First-principles data

compound	space group	method	remark	E_mix (ref. Sr3NSb and Mg3NSb, both Pm-3m) [meV/atom]
tetragonal MgSr2NSb	P4/mmm	DFT-r2SCAN	doubtful: the cell and its end members may not have kept one structure	34.90
tetragonal MgSr5N2Sb2	I4/mmm	PET-OMat-S+D3(BJ) (machine-learned potential)	doubtful: the cell and its end members may not have kept one structure	12.52
SrMg5N2Sb2	I4/mmm	DFT-r2SCAN	doubtful: the cell and its end members may not have kept one structure	82.03